Computed values

| Compound | Space group | Theory | Result |
|---|---|---|---|
| Ta2VC2 | R-3m | r2SCAN meta-GGA | density of states at the Fermi level with spin-orbit coupling 0.33 per eV per atom; SOC-corrected cohesive energy 7.60 eV atom⁻¹ |
| Hf4RhN2 | Cmcm | r2SCAN meta-GGA | density of states at the Fermi level with spin-orbit coupling 0.38 per eV per atom; SOC-corrected cohesive energy 6.97 eV atom⁻¹ |
| TaW2Mo8 | C2/m | r2SCAN meta-GGA | density of states at the Fermi level with spin-orbit coupling 0.44 per eV per atom |
| Ni6GeSb | P4/mmm | r2SCAN meta-GGA | density of states at the Fermi level with spin-orbit coupling 0.46 per eV per atom |
| MgTiSn4 | I4/mcm | r2SCAN meta-GGA | density of states at the Fermi level with spin-orbit coupling 0.61 per eV per atom |
| FeRh6Pt | P-6m2 | r2SCAN meta-GGA | density of states at the Fermi level with spin-orbit coupling 1.07 per eV per atom; SOC-corrected cohesive energy 5.21 eV atom⁻¹ |
| CuInTe2 (copper indium telluride) | Pmn21 | r2SCAN+rVV10 | density of states at the Fermi level with spin-orbit coupling 0.00 per eV per atom |
| Sc3BiPO | P21/m | r2SCAN meta-GGA | density of states at the Fermi level with spin-orbit coupling 0.46 per eV per atom |
| TiTaGaN | P-6m2 | r2SCAN meta-GGA | density of states at the Fermi level with spin-orbit coupling 0.51 per eV per atom |
| Ba5Sr2Au4 | C2/m | r2SCAN meta-GGA | density of states at the Fermi level with spin-orbit coupling 0.73 per eV per atom |
| Hf2RhAu3 | P4mm | r2SCAN meta-GGA | density of states at the Fermi level with spin-orbit coupling 0.43 per eV per atom |
| Hf2MnGa3 | P63/mmc | r2SCAN meta-GGA | density of states at the Fermi level with spin-orbit coupling 0.45 per eV per atom |
| Cr3RhIr2 | Imma | r2SCAN meta-GGA | density of states at the Fermi level with spin-orbit coupling 1.16 per eV per atom; SOC-corrected cohesive energy 4.96 eV atom⁻¹ |
| K4IrH6 | Im-3m | r2SCAN meta-GGA | density of states at the Fermi level with spin-orbit coupling 0.21 per eV per atom; SOC-corrected cohesive energy 2.52 eV atom⁻¹ |
| BaNi3Sb2 | C2/m | r2SCAN meta-GGA | density of states at the Fermi level with spin-orbit coupling 0.61 per eV per atom |
| Li4Ba2InSb3 | P-4m2 | r2SCAN+rVV10 | density of states at the Fermi level with spin-orbit coupling 0.33 per eV per atom |